DFT results

compound & space group & case & method & remark & result \\
\hline
wurtzite Al0.67Sc0.33N with B on 8.33% of the cation sites & - & (0001) film at -1% biaxial strain, one quasi-random Al28Sc16B4N48 cell, uniform polarization reversal through the layered hexagonal structure & DFT-PBEsol & - & P$_{sp}$ (half the switching charge along c) 103.1 μC/cm² \\
β-Ga$_{2}$O$_{3}$:Hf (C2/m, [Hf] = 9.5×10²⁰ cm⁻³, on 2.5% of Ga sites) & - & periodic array of neutral dopants, site beside 6 O, at the undoped r2SCAN lattice, site symmetry m & DFT-r2SCAN & not checked against measurements & ⟨d$_{NN}$⟩ around Hf 2.067 Å; smallest interatomic separation between Hf and its nearest neighbors (NN) 2.003 Å; longest bond distance from Hf to its first coordination shell 2.142 Å; Hf off-center displacement 0.08 Å; mean nearest-neighbour distance at the substitution site in the pristine host 1.998 Å \\
molybdenum & Im-3m, No. 229 & solute element W at the (110)-oriented free surface, substitutional W on a step-edge Mo site of unreconstructed vicinal (5 4 -1), 11.5 Å wide terraces, one W every 8.1 Å along the [1-11] step direction & DFT-PBEsol & converged only to about 0.04 eV & work function change relative to the clean surface 0.04 eV \\
Ru(0001) slab with an ordered (2×2) overlayer of O adatoms in threefold hcp positions (¼ monolayer) & - & surface Ru atom (bonded to O and 9 Ru, and to C of the adsorbate; 1.0 Å below the adsorbate-free surface's top heavy atom) beside intact adsorbed AlMe3, at a coverage of 0.99/nm² & r2SCAN ΔSCF on r2SCAN+rVV10 geometries & its lab check passed, but had no case like this; partly dissociated, with a bond stretched by over 18%; at best metastable, as a reacted form is lower & binding energy of the Ru 3d5/2 photoemission line (zero at the Fermi level, calibrated using one measured line) 280.08 eV; ΔE$_{B}$(Ru 3d5/2) relative to the substrate line 0.09 eV; initial-state component of the Ru 3d5/2 binding energy shift with respect to the substrate line 0.06 eV; relaxation contribution to the Ru 3d5/2 chemical shift with respect to the substrate peak 0.03 eV \\
oxidation of the SiGe model compound Ge(GeH$_{3}$)$_{2}$(SiH$_{3}$)–H at the Ge–H bond with HO$_{2}$⁻ in aqueous solution & - & extra explicit H2O: 3, etchant: 1 mol/L, mechanism: one-step oxidation & LC-ωPBE-D3(BJ)/SMD//B3LYP-D4 & this method missed its lab check; B3LYP-D4 and ωB97M-V disagree, so the saddle may be misplaced; ωB97M-V's barriers for Ge and SiGe are far above those from measured etch rates & activation free energy at 25 °C (largest rise from the reactants or any earlier minimum) 149.9 kJ mol⁻¹; log10 k (Eyring, per bond, k in s⁻¹, 25 °C, 1 M etchant) -13.5 \\
amorphous In-Ga mixed oxide with a molar In-to-Ga ratio of 2:1 & - & O atom (of a hydroxyl; neighbours Ga at 1.95 Å (which has 5 O), Ga at 2.03 Å (6 O), In at 2.32 Å (5 O); H at 0.994 Å; 0.99 Å from the defect) at interstitial H (charge +1; as a hydroxyl; nearest metals Ga at 2.5 Å, Ga at 2.6 Å, Ga at 2.6 Å, In at 2.8 Å and In at 2.9 Å) & DFT-r2SCAN & such values missed their lab check; a learned potential made the glass & ¹⁷O QCC (C_Q) -5.14 MHz; quadrupole asymmetry parameter η 0.81 \\
otherwise H-covered Ge(001) with a (2×1) reconstruction & - & reaction SiH4(g) → SiH3* + H* (dissociative adsorption; SiH3 goes to the Ge atom and H to the Sn atom) at the two atoms of one dimer (bare Ge and bare Sn), A = 2.56 nm² per surface cell & r2SCAN+rVV10 & not checked against measurements & E$_{ads}$ before reaction (negative = bound) -0.30 eV; E(product) − E(separated reactants) -1.33 eV \\
boron nitride & F-43m, No. 216 & sulfur dopant on a nitrogen site, N$_{defect}$ = 1e20 cm^-3, charge state +1, free-carrier scattering omitted & HSE06 (partly with r2SCAN force constants) + T-matrix and Boltzmann transport & the same calculation in r2SCAN missed its lab check on dopants that give free carriers; the defect's scattering is probably a little low & k$_{L}$ (T = 200 K) 1150 W/m·K; k$_{L}$ (T = 400 K) 427 W/m·K; k$_{L}$ (T = 600 K) 326 W/m·K \\
amorphous indium gallium zinc oxide (In:Ga:Zn = 1:1:2 in atomic ratio) with interstitial oxygen & - & at a site where it rests at charge 0 as a peroxide ion, with O bonded to In at 2.17 Å, Zn at 2.25 Å, In at 2.31 Å, and O bonded to Zn at 1.95 Å, In at 2.12 Å, Fermi level at the conduction band minimum, against ½O2 & DFT-HSE06 & a learned potential made the glass; not checked against measurements, and a related check on crystals missed; one site in one model & defect formation energy E^f[X^q] for q = 0 1.06 eV; defect formation energy E^f[X^q] for q = -2 -1.33 eV \\
GaN(0001) surface with hydrogen adatoms & - & reaction Ga(CH3)3(g) + H* → Ga(CH3)2* + CH4(g) (exchange with a surface group; the molecule's C atom bonds to the surface group's H atom, and the rest of the molecule stays on the surface) at a surface Ga atom, three-quarters of the surface atoms H-terminated, A = 1.05 nm² per cell & r2SCAN+rVV10 & other bonds change too & zero-point-energy correction to the energy barrier from the initial state of the path -0.08 eV; difference in zero-point energy between the transition state and the separated reactants 0.01 eV \\
interstitial hydrogen in an m-ZrO$_{2}$(010) stack contacted on both sides by TiN(001) electrodes, with an O excess of 5.5 nm⁻² & - & 3.3 Å into the electrode, measured from interface 1, 9.2×10¹³/cm² & DFT-HSE06 & one site in one model; only metastable here; not checked against measurements & formation energy at the Fermi energy of the electrode, using the H$_{2}$ molecule as the chemical potential reference 2.16 eV \\
β-Si$_{3}$N$_{4}$(0001) slab carrying 6.0 OH and 6.0 NH surface groups per nm² & - & reaction N-H* + Hf(NMe2)4 → N-Hf(NMe2)3* + HNMe2 (Hf(NMe2)4 = tetrakis(dimethylamido)hafnium) at a full inhibitor layer of bis(dimethylamino)dimethylsilane (bound by SiMe2(NMe2)2 + H* → SiC4H12N* + C2H7N; 2.0 per nm²), less one molecule per cell,, 10 Pa gas pressure, 1.50 nm² cell & transition-state theory on optB88-vdW//r2SCAN+rVV10 & not checked against measurements; an unconfirmed saddle; other bonds change too; the slab has a lower form; with estimated vibrations & log10 of the forward rate constant from the adsorbed state (s⁻¹) at 250 °C -6.1 \\
F at the Σ5 (210)[001] symmetric tilt grain boundary in fcc Rh & - & interstitial, 1.24 solute atoms per nm² & LAK + Landauer transport & the same calculation in r2SCAN missed its lab check on pure metals' clean boundaries; may not be converged & solute-induced increase in specific grain boundary resistance 0.042 fΩ m²; Sharvin-corrected specific resistance 0.344 fΩ m²; electron reflection coefficient R (mean) 44.9 %; ballistic Landauer conductance per unit area 1.305 ×10¹⁵ S/m² \\
disordered fcc Al$_{0.917}$Ge$_{0.083}$ alloy & - & - & DFT-r2SCAN & - & mean Bader charge on aluminum atoms 0.11 e; mean Bader charge on germanium atoms -1.20 e \\
amorphous InGaZnO4 of low density (4.75 g/cm³) & - & Zn atom (bonded to 3 O at 1.88 to 1.93 Å), defect-free, quenched sample 6 & r2SCAN with semicore states & such values missed their lab check; a learned potential made the glass & C_Q(⁶⁷Zn) 54.1 MHz \\
4H-SiC & P63mc & Zn on Si's site, 4H polytype, hexagonal (h) Si site, neutral, 2 unpaired electrons, 1e20 defects/cm³, averaged over directions & r2SCAN + T-matrix and Boltzmann transport & this method missed its lab check; leaves out scattering by the defect's spin or reorientation; rough, as its electronic state depends on the k-points & suppression of the phonon thermal conductivity at 300 K 60 %; excess thermal resistivity at 300 K 3.5 m K/kW \\